crystal  case  functional  remark  result
the aqueous cleavage of the Si-O bond of SiF3-OSiH3 (a cluster model of SiO2) by NH2O⁻  3 further explicit waters, etchant at 1 mol/L, associative path  PBE0-D3(BJ)/SMD//B3LYP-D4  this method missed its lab check  Gibbs energy barrier at 25 °C (largest rise from the reactants or any minimum reached first) 55.3 kJ/mol; log10 of the Eyring rate per bond in s⁻¹ (25 °C, 1 mol/L of etchant) 3.1
Ge–H bond scission by OH⁻(aq) in the Ge(GeH₃)₂F-H cluster model of germanium  associative pathway, 3 additional explicit waters, etchant concentration 1 mol/L  PBE0-D3(BJ)/SMD//B3LYP-D4  this method missed its lab check; rough, as its top isn't a saddle; ωB97M-V's barriers for Ge and SiGe are far above those from measured etch rates  Gibbs energy barrier at 25 °C (largest rise from the reactants or any minimum reached first) 93.5 kJ/mol; log10 of the Eyring rate per bond in s⁻¹ (25 °C, 1 mol/L of etchant) -3.6
aqueous-phase Si–O bond scission via O-attack of NH₂OH on the SiO₂ model cluster Si(OH)₃-OSiH₃  3 extra explicit H2O, [etchant] = 1 M, associative alternative to the lowest pathway found  LC-ωPBE-D3(BJ)/SMD//B3LYP-D4  this method missed its lab check  Gibbs energy barrier at 25 °C (largest rise from the reactants or any minimum reached first) 90.4 kJ/mol
the aqueous cleavage of the Si-N bond of SiF-NH at a corner of the cage Si4(NH)6, whose other corners bear H (a cluster model of silicon nitride) by water (helped by H3PO4)  3 further explicit waters, etchant at 1 mol/L, an alternative to the lowest path found, associative path  ωB97M-V/SMD//B3LYP-D4  this method missed its lab check; ωB97M-V's Si-N barriers are far below those from measured etch rates  Gibbs energy barrier at 25 °C (largest rise from the reactants or any minimum reached first) 23.0 kJ/mol
rupture of the Si–N linkage of Si(NHSiH₃)₂F–NHSiH₃ (a molecular model of silicon nitride) on reaction with the F⁻ ion in water  3 extra explicit H2O, [etchant] = 1 M, associative alternative to the lowest pathway found  ωB97M-V/C-PCM//B3LYP-D4  this method missed its lab check; ωB97M-V's Si-N barriers are far below those from measured etch rates  Gibbs energy barrier at 25 °C (largest rise from the reactants or any minimum reached first) 76.2 kJ/mol
the aqueous cleavage of the B-O bond of B(OH)2-OSi(OH)3 (a cluster model of borosilicate glass) by water (helped by acetic acid)  3 further explicit waters, etchant at 1 mol/L, an alternative to the lowest path found, associative path  LC-ωPBE-D3(BJ)/SMD//B3LYP-D4  this method missed its lab check  Gibbs energy barrier at 25 °C (largest rise from the reactants or any minimum reached first) 47.5 kJ/mol
water-induced Si–Si bond scission in the Si(SiH₃)₂F-SiH₃ cluster model of silicon in aqueous solution  microsolvated by 3 additional waters, in pure water, associative channel, not the lowest located  ωB97M-V/SMD//B3LYP-D4  this method missed its lab check  Gibbs energy barrier at 25 °C (largest rise from the reactants or any minimum reached first) 107.3 kJ/mol
SiH₂(SiH₃)-SiH₃ + H2O (F⁻-assisted aqueous Si–Si cleavage, Si cluster model)  extra explicit H2O: 3, etchant: 1 mol/L, pathway: direct, no adduct  DLPNO-CCSD(T)/CBS//B3LYP-D4 plus ωB97M-V/SMD solvation  this method missed its lab check; rough, as its top isn't a saddle  Gibbs energy barrier at 25 °C (largest rise from the reactants or any minimum reached first) 120.9 kJ/mol; log10 of the Eyring rate per bond in s⁻¹ (25 °C, 1 mol/L of etchant) -8.4
breaking of the Ge-O bond of Ge(OH)₃-OH with H₃PO₄ as the aqueous etchant  associative pathway, 3 additional explicit waters, etchant concentration 1 mol/L  ωB97M-V/C-PCM//B3LYP-D4  this method missed its lab check  Gibbs energy barrier at 25 °C (largest rise from the reactants or any minimum reached first) 25.3 kJ/mol; log10 of the Eyring rate per bond in s⁻¹ (25 °C, 1 mol/L of etchant) 8.4
NH₃-mediated W–O bond hydrolysis in WO₂(OH)–OWO₂OH (WO₃ cluster model) in water  3 extra explicit H2O, [etchant] = 1 M, hydrolysis pathway  PBE0-D3(BJ)/SMD//B3LYP-D4  this method missed its lab check; the metal has fewer neighbors than in many solids, so may react far more easily than its film; the metal may hold too few waters; ωB97M-V's barriers on metals are below measured ones; forms with a further bridge, which can be much lower, were left out  Gibbs energy barrier at 25 °C (largest rise from the reactants or any minimum reached first) 36.9 kJ/mol; log10 of the Eyring rate per bond in s⁻¹ (25 °C, 1 mol/L of etchant) 6.3
the aqueous cleavage of the In-N bond of In(OH)2(H2O)-NHIn(OH)2(H2O) (a cluster model of InN) by OH⁻  3 further explicit waters, etchant at 1 mol/L, hydrolysis  PBE0-D3(BJ)/SMD//B3LYP-D4  this method missed its lab check; the metal has fewer neighbors than in many solids, so may react far more easily than its film; the metal may hold too few waters; ωB97M-V's barriers on metals are below measured ones; forms with a further bridge, which can be much lower, were left out  Gibbs energy barrier at 25 °C (largest rise from the reactants or any minimum reached first) 50.0 kJ/mol; log10 of the Eyring rate per bond in s⁻¹ (25 °C, 1 mol/L of etchant) 4.0
the aqueous cleavage of the Si-O bond of Si(OSiH3)2(OH)-OSiH3 (a cluster model of SiO2) by F⁻ with NH4⁺  3 further explicit waters, etchant at 1 mol/L, its parts already together, associative path  PBE0-D3(BJ)/SMD//B3LYP-D4  this method missed its lab check  Gibbs energy barrier at 25 °C (largest rise from the reactants or any minimum reached first) 70.8 kJ/mol; log10 of the Eyring rate per bond in s⁻¹ (25 °C, 1 mol/L of preassociated etchant) 0.4
HCl-mediated Ge–O bond scission in the GeO₂ model cluster Ge(OH)₃-OGeH₃ in water  associative route in 1 M pre-associated etchant with 3 extra explicit solvent waters  ωB97M-V/C-PCM//B3LYP-D4  this method missed its lab check  Gibbs energy barrier at 25 °C (largest rise from the reactants or any minimum reached first) 24.6 kJ/mol; log10 of the Eyring rate per bond in s⁻¹ (25 °C, 1 mol/L of preassociated etchant) 8.5
rupture of the Si–N bond of SiF₃-N(SiH₃)₂ (a molecular model of silicon nitride) by the HF₂⁻ anion together with the NH₄⁺ cation in water  3 extra explicit H2O, [preassociated etchant] = 1 M, associative alternative to the lowest-energy path found  ωB97M-V/C-PCM//B3LYP-D4  this method missed its lab check; rough, as a constrained structure stands in for a saddle; ωB97M-V's Si-N barriers are far below those from measured etch rates  Gibbs energy barrier at 25 °C (largest rise from the reactants or any minimum reached first) 41.3 kJ/mol
HF-mediated Si–O bond hydrolysis in Si(OSiH₃)F₂–OSiH₃ (SiO₂ cluster model) in water  associative pathway, 3 additional explicit waters, etchant concentration 1 mol/L  ωB97M-V/C-PCM//B3LYP-D4  this method missed its lab check  Gibbs energy barrier at 25 °C (largest rise from the reactants or any minimum reached first) 76.3 kJ/mol; log10 of the Eyring rate per bond in s⁻¹ (25 °C, 1 mol/L of etchant) -0.6
HCl-mediated Al–O bond scission in the Al₂O₃ model cluster AlF₂(H₂O)-OAl(OH)₂(H₂O) in water  3 more waters included explicitly, 1 mol dm⁻³ etchant with its components already associated, metal first takes up the new ligand  r2SCAN-D4/SMD//B3LYP-D4  this method missed its lab check; the metal has fewer neighbors than in many solids, so may react far more easily than its film; the metal may hold too few waters; ωB97M-V's barriers on metals are below measured ones; forms with a further bridge, which can be much lower, were left out  Gibbs energy barrier at 25 °C (largest rise from the reactants or any minimum reached first) 48.3 kJ/mol; log10 of the Eyring rate per bond in s⁻¹ (25 °C, 1 mol/L of preassociated etchant) 4.3
Si–C bond-breaking reaction between H2O and the organosilicate low-k model compound Si(CH₃)₃-CH₃ in the aqueous phase  3 further explicit waters, in pure water, dissociative path  ωB97M-V/SMD//B3LYP-D4  this method missed its lab check  Gibbs energy barrier at 25 °C (largest rise from the reactants or any minimum reached first) 216.9 kJ/mol; log10 of the Eyring rate per bond in s⁻¹ (25 °C, in pure water) -25.2
Si(SiH₃)F₂-SiH₃ + HF + H₃O⁺ (aqueous Si–Si cleavage, Si cluster model)  direct reaction with 1 molar preassociated etchant, no adduct formed, 3 added explicit waters, not the lowest path identified  ωB97M-V/C-PCM//B3LYP-D4  this method missed its lab check  Gibbs energy barrier at 25 °C (largest rise from the reactants or any minimum reached first) 139.1 kJ/mol
aqueous Si–Ge oxidation reaction between H₂SO₅ and the Si(GeH₃)(OH)₂–GeH₃ molecular cluster model of SiGe  concerted oxidation pathway, 3 extra explicit waters, 1 mol L⁻¹ pre-associated etchant  PBE0-D3(BJ)/SMD//B3LYP-D4  this method missed its lab check; a structure keeps a stray imaginary mode; ωB97M-V's barriers for Ge and SiGe are far above those from measured etch rates  Gibbs energy barrier at 25 °C (largest rise from the reactants or any minimum reached first) 78.8 kJ/mol; log10 of the Eyring rate per bond in s⁻¹ (25 °C, 1 mol/L of preassociated etchant) -1.0
aqueous oxidation of the Si-H bond of Si(SiH3)(NH2)(OH)-H (a cluster model of silicon with nitrogen) by H2O2  multistep oxidation in 1 M etchant with 3 extra explicit solvent waters  PBE0-D3(BJ)/SMD//B3LYP-D4  this method missed its lab check; probably overstates the barrier, as another protonated group would leave first  Gibbs energy barrier at 25 °C (largest rise from the reactants or any minimum reached first) 68.4 kJ/mol; log10 of the Eyring rate per bond in s⁻¹ (25 °C, 1 mol/L of etchant) 0.8
aqueous cleavage of the Si-O bond of Si(CH(CH3)2)(OH)2-OSiH3 (a cluster model of a low-k film or a silane's monolayer) by acid hydrolysis with H3O⁺  associative pathway, 3 additional explicit waters, etchant concentration 1 mol/L  LC-ωPBE-D3(BJ)/SMD//B3LYP-D4  this method missed its lab check; probably too high, as the hydronium must stay beside the bond  Gibbs energy barrier at 25 °C (largest rise from the reactants or any minimum reached first) 97.0 kJ/mol; log10 of the Eyring rate per bond in s⁻¹ (25 °C, 1 mol/L of etchant) -4.2
aqueous cleavage of the Ge-H bond of GeH(GeH3)2-H (a cluster model of germanium) by OH⁻ with N(CH3)4⁺  adduct-free direct pathway, 1 M etchant as a preformed complex, 3 added explicit waters  ωB97M-V/C-PCM//B3LYP-D4  this method missed its lab check; rough, as its top isn't a saddle; ωB97M-V's barriers for Ge and SiGe are far above those from measured etch rates  Gibbs energy barrier at 25 °C (largest rise from the reactants or any minimum reached first) 125.0 kJ/mol; log10 of the Eyring rate per bond in s⁻¹ (25 °C, 1 mol/L of preassociated etchant) -9.1
breaking of the In-O bond in [In(OH)₃-OSi(OH)₃]⁻ (a model cluster for indium silicate) by HF in aqueous solution  3 additional explicit water molecules, 1 M etchant, pathway in which the metal first binds the incoming group  r2SCAN-D4/SMD//B3LYP-D4  this method missed its lab check; the metal has fewer neighbors than in many solids, so may react far more easily than its film; the metal may hold too few waters; ωB97M-V's barriers on metals are below measured ones; forms with a further bridge, which can be much lower, were left out  Gibbs energy barrier at 25 °C (largest rise from the reactants or any minimum reached first) 33.5 kJ/mol; log10 of the Eyring rate per bond in s⁻¹ (25 °C, 1 mol/L of etchant) 6.9
the aqueous oxidation of the Ge-Ge bond of Ge(GeH3)F2-GeH3 (a cluster model of germanium) by H2O2  3 further explicit waters, etchant at 1 mol/L, multistep oxidation  ωB97M-V/C-PCM//B3LYP-D4  this method missed its lab check; ωB97M-V's barriers for Ge and SiGe are far above those from measured etch rates  Gibbs energy barrier at 25 °C (largest rise from the reactants or any minimum reached first) 121.9 kJ/mol; log10 of the Eyring rate per bond in s⁻¹ (25 °C, 1 mol/L of etchant) -8.6